Within hybrid DFT (HSE06), CdZn2Se3 (space group P3m1) (P = 3 GPa) is found to have a volume of 23.9 Å³ per atom.